Calculated properties

| crystal | case | method | remark | result |
|---|---|---|---|---|
| reaction SiH₃N(CH₃)₂* → SiH₂N(CH₃)₂* + H* on Ru/Si-terminated CsCl-type RuSi(110) precovered with 12.3 F per nm² | 0.97 nm² surface supercell | r2SCAN+rVV10//rev-vdW-DF2 | the same calculation in rev-vdW-DF2 missed its lab check on clean surfaces' barriers; the surface itself rearranges; the layer rearranges into a lower form than its reference; an adsorbed state may be short-lived; it may split as it lands; the layer has a lower arrangement that the search missed; counts from the reactant's rearranged layer; may include a further rebuilding of the surface | activation energy from the adsorbed reactant 0.54 eV |
| surface reaction CH₄* → CH₃* + H* on Al₃Sc (111), Al/Sc-terminated, carrying 8.6 CH₃ per nm² beforehand | 1.16 nm² surface supercell | rev-vdW-DF2 | this method missed its lab check on clean surfaces' barriers | activation energy from the adsorbed reactant 2.02 eV; activation barrier for the back reaction starting from separately adsorbed products 1.14 eV; saddle-point energy with respect to the gaseous reactant 1.86 eV; change in transition-state energy from the clean surface, with both energies relative to the gas 0.67 eV |
| the reaction SiH2I* → SiHI* + H* on Sc/Si-terminated ScSi(010) (axes c < a < b) | - | optB88-vdW//rev-vdW-DF2 | the same calculation in rev-vdW-DF2 missed its lab check; a bond is so stretched that an adsorbate may be little more than its pieces; the barrier may be far too high, as the path may not begin at the reactant's lowest pose; only an estimate, as no saddle converged; a reactant or product has no intact minimum | activation energy from the adsorbed reactant 0.31 eV |
| reaction CH4* → CH3* + H* on Si-terminated IrSi(011) (axes b < a < c) precovered with 8.9 CH3 per nm² | 1.57 nm² surface supercell | rev-vdW-DF2 | this method missed its lab check on clean surfaces' barriers; the layer rearranges into a lower form than its reference; the layer has a lower arrangement that the search missed; counts from the reactant's rearranged layer; the top may be too high, as its layer is in a higher form than the reactant's | activation energy from the adsorbed reactant 1.90 eV |
| the reaction RhCl(CO)2* → RhCl(CO)* + CO* on Rh(111) precovered with 11.9 Al per nm² | 1.01 nm² cell | r2SCAN+rVV10//rev-vdW-DF2 | the same calculation in rev-vdW-DF2 missed its lab check on clean surfaces' barriers; a bond is so stretched that an adsorbate may be little more than its pieces; an adsorbed state may be short-lived; it may split as it lands; the search may have missed a lower arrangement of the layer; the slab's lower magnetic state isn't used | activation energy from the adsorbed reactant 0.70 eV |
| reaction Co(tmeda)Cl2* → Co(CH3N(CH2)CH2CH2N(CH3)CH3)Cl2* + H* on Co/Si-terminated CoSi(100) precovered with 14.1 Si per nm² | 1.56 nm² cell, tmeda: tetramethylethylenediamine | RPBE//rev-vdW-DF2 | the surface itself rearranges; an adsorbed state may be short-lived | activation energy from the adsorbed reactant 1.30 eV |
| the reaction acac* → CH3CCHC(CH3)O* + O* on Al/Cu-terminated η2-CuAl(001) (axes b < c < a) | acac: acetylacetonate | RPBE//rev-vdW-DF2 | - | activation energy from the adsorbed reactant 0.64 eV |
| dissociation of adsorbed SiH₃CH₃ into SiH₂CH₃* and H* on Si-terminated MoSi₂(112) (tetragonal phase) bearing 4.0 N(CH₃)₂ per nm² | 1.24 nm² surface supercell | r2SCAN+rVV10//rev-vdW-DF2 | the same calculation in rev-vdW-DF2 missed its lab check on clean surfaces' barriers; the barrier may be too high, as the path starts above the reactants' lowest state; the saddle has no imaginary mode on a rigid slab; the barrier may be too low, as DFT didn't follow the whole path | activation energy from the adsorbed reactant 0.95 eV; activation barrier for the back reaction starting from separately adsorbed products 1.38 eV; saddle-point energy with respect to the gaseous reactant 0.65 eV |
| MoO₂I₂* → MoO₂I* + I* on Mo(321) precovered with 7.2 CO/nm² | 1.11 nm² surface supercell | optB88-vdW//rev-vdW-DF2 | the same calculation in rev-vdW-DF2 missed its lab check on clean surfaces' barriers; the layer rearranges into a higher form than its reference, and a lower one may exist; it may split as it lands; the saddle has no imaginary mode on a rigid slab; the surface itself rearranges | activation energy from the adsorbed reactant 0.05 eV |
| Ru(acac)2(CO)₂* → Ru(acac)(CO)₂* + acac* on Ru(0001)/H (5.0 H per nm²) | 1.59 nm² cell, acac: acetylacetonate | optB88-vdW//rev-vdW-DF2 | the same calculation in rev-vdW-DF2 missed its lab check on clean surfaces' barriers; the search may have missed a lower arrangement of the layer; DFT didn't follow the whole path | activation energy from the adsorbed reactant 0.66 eV; saddle-point energy with respect to the gaseous reactant -1.98 eV |
| reaction Al(N(CH3)2)3I* → Al(N(CH3)2)2I* + N(CH3)2* on Al/Cu-terminated θ-CuAl2(101) | - | r2SCAN+rVV10//rev-vdW-DF2 | the same calculation in rev-vdW-DF2 missed its lab check | activation energy from the adsorbed reactant 0.12 eV |
| SiH₃CH₃* → SiH₂CH₃* + H* step on a NiSi(111) slab with Ni/Si termination and 1.9 acac per nm² already adsorbed | 1.54 nm² cell, acac: acetylacetonate | rev-vdW-DF2 | this method missed its lab check on clean surfaces' barriers | activation energy from the adsorbed reactant 0.25 eV; activation barrier for the back reaction starting from separately adsorbed products 1.22 eV; saddle-point energy with respect to the gaseous reactant -0.16 eV |
| elementary step IrCl(CO)₃* → IrCl(CO)₂* + CO* over Ir(111) in the presence of 5.8 preadsorbed CH₃ species per nm² | 1.03 nm² surface supercell | optB88-vdW//rev-vdW-DF2 | the same calculation in rev-vdW-DF2 missed its lab check on clean surfaces' barriers; an adsorbed state may be short-lived; the saddle has no imaginary mode on a rigid slab; the layer rearranges into a higher form than its reference, and a lower one may exist | activation energy from the adsorbed reactant 0.34 eV |
| the reaction Al(CH3)3* → Al(CH3)2* + CH3* on Al-terminated NiAl(100) | - | r2SCAN+rVV10//rev-vdW-DF2 | the same calculation in rev-vdW-DF2 missed its lab check; it probably has a faster way to split; an earlier saddle may be higher | activation energy from the adsorbed reactant 0.13 eV; saddle-point energy with respect to the gaseous reactant -1.61 eV |
| reaction Al(CH₃)₂Cl* → Al(CH₃)Cl* + CH₃* on Al-terminated Al₃Ta(110) precovered with 8.6 CH₃O per nm² | 1.4 nm² surface supercell | optB88-vdW//rev-vdW-DF2 | the same calculation in rev-vdW-DF2 missed its lab check on clean surfaces' barriers; an adsorbed state may be short-lived; the layer has a lower arrangement that the search missed; the surface itself rearranges; the layer rearranges into a higher form than its reference, and a lower one may exist | activation energy from the adsorbed reactant 1.49 eV |
| reaction SiH2Cl2* → SiHCl2* + H* on Si-terminated PtSi(011) (axes b < a < c) precovered with 3.8 CH3 per nm² | 1.58 nm² surface supercell | rev-vdW-DF2 | this method missed its lab check on clean surfaces' barriers | activation energy from the adsorbed reactant 0.26 eV; activation barrier for the back reaction starting from separately adsorbed products 1.54 eV; saddle-point energy with respect to the gaseous reactant -0.16 eV; change in transition-state energy from the clean surface, with both energies relative to the gas -0.13 eV |
| the reaction Co(tmeda)(C2H5)Cl* → Co(tmeda)Cl* + C2H5* on Co(0001) | tmeda: tetramethylethylenediamine | r2SCAN+rVV10//rev-vdW-DF2 | the same calculation in rev-vdW-DF2 missed its lab check; the path may rise further; the barrier may be far too high, as the path may not begin at the reactant's lowest pose; only an estimate, as no saddle converged | activation energy from the adsorbed reactant 1.17 eV |
| process Mo(NH)I(a) → Mo(HI)N(a) on a β-Mo₂N(001) slab terminated by Mo/N | - | rev-vdW-DF2 | this method missed its lab check; the program warned about an electronic state; a lower path, on which other bonds change too, may exist | activation energy from the adsorbed reactant 3.01 eV |
| the reaction Ta(CH3)3Cl2* → Ta(CH2)(CH3)2Cl2* + H* on Si-terminated TaSi2(10-12) precovered with 6.5 CH3 per nm² | 1.53 nm² cell | r2SCAN+rVV10//rev-vdW-DF2 | the same calculation in rev-vdW-DF2 missed its lab check on clean surfaces' barriers; the surface itself rearranges; the layer rearranges into a higher form than its reference, and a lower one may exist; a lower path, on which other bonds change too, may exist | activation energy from the adsorbed reactant 1.73 eV; saddle-point energy with respect to the gaseous reactant 1.15 eV |
| loss of one F atom from adsorbed PtF₄ to the Pt(111) surface, leaving PtF₃* and F* | - | rev-vdW-DF2 | this method missed its lab check | activation energy from the adsorbed reactant 0.63 eV |
| *MoOI₃ → *MoOI₂ + *I on Mo₅Si₃(110) (Si-terminated) | - | optB88-vdW//rev-vdW-DF2 | the same calculation in rev-vdW-DF2 missed its lab check; the barrier may be too low, as DFT didn't follow the whole path | activation energy from the adsorbed reactant 0.24 eV |
| CH₂NH* → CH₂N* + H* over the clean Al-terminated D023-ZrAl₃(110) surface | - | optB88-vdW//rev-vdW-DF2 | the same calculation in rev-vdW-DF2 missed its lab check | activation energy from the adsorbed reactant 1.11 eV; saddle-point energy with respect to the gaseous reactant -0.72 eV |
| reaction Co(iPr-dad)2* → Co(iPr-dad)* + iPr-dad* on Si-terminated CoSi2(111) precovered with 2.0 N(CH3)2 per nm² | 1.49 nm² cell, iPr-dad: 1,4-diisopropyl-1,4-diazabutadiene | r2SCAN+rVV10//rev-vdW-DF2 | the same calculation in rev-vdW-DF2 missed its lab check on clean surfaces' barriers; the barrier may be too high, as the path starts above the reactants' lowest state; DFT didn't follow the whole path | activation energy from the adsorbed reactant 1.74 eV; saddle-point energy with respect to the gaseous reactant 0.51 eV |
| the reaction HCHO* → HCO* + H* on Si/Ti-terminated Ti5Si3(0001) | - | rev-vdW-DF2 | this method missed its lab check; the program warned about an electronic state | activation energy from the adsorbed reactant 0.79 eV; saddle-point energy with respect to the gaseous reactant -2.37 eV |
| *CH₂N → *CH₂ + *N on Ni₂Al₃(101̄1) (Al-terminated) | - | r2SCAN+rVV10//rev-vdW-DF2 | the same calculation in rev-vdW-DF2 missed its lab check; a structure isn't fully relaxed | activation energy from the adsorbed reactant 0.97 eV |
| splitting of surface-bound CH₃CHCH₂ into surface-bound CH₂CHCH₂ and H on the Al/Rh-terminated (110) face of RhAl already carrying 5.9 Al(CH₃) adsorbates per square nanometer | 1.01 nm² surface supercell | RPBE//rev-vdW-DF2 | the layer rearranges into a higher form than its reference, and a lower one may exist | activation energy from the adsorbed reactant 3.74 eV; saddle-point energy with respect to the gaseous reactant 3.84 eV |
| the reaction C2H5* → C2H4* + H* on Al/Ru-terminated RuAl(110) | - | RPBE//rev-vdW-DF2 | - | activation energy from the adsorbed reactant 0.11 eV |
| the reaction Ni(CO)4* → Ni(CO)3* + CO* on Ni-terminated δ-Ni2Si(100) (axes b < a < c) precovered with 13.4 Si per nm² | 1.05 nm² cell | r2SCAN+rVV10//rev-vdW-DF2 | the same calculation in rev-vdW-DF2 missed its lab check on clean surfaces' barriers; the surface itself rearranges | activation energy from the adsorbed reactant 0.59 eV |
| surface reaction SiBrCl₃(a) → SiCl₃(a) + Br(a) on the Si termination of HfSi(210) (unit cell axes b < c < a) | - | r2SCAN+rVV10//rev-vdW-DF2 | the same calculation in rev-vdW-DF2 missed its lab check; the path may rise further; only an estimate, as no saddle converged | activation energy from the adsorbed reactant 0.25 eV; saddle-point energy with respect to the gaseous reactant -0.53 eV |
| the reaction SiHCl3* → SiHCl2* + Cl* on Si-terminated NbSi2(10-12) precovered with 3.9 CH3O per nm² | 1.53 nm² cell | r2SCAN+rVV10//rev-vdW-DF2 | the same calculation in rev-vdW-DF2 missed its lab check on clean surfaces' barriers; it may split as it lands; the path may rise further; only an estimate, as no saddle converged | activation energy from the adsorbed reactant 0.47 eV |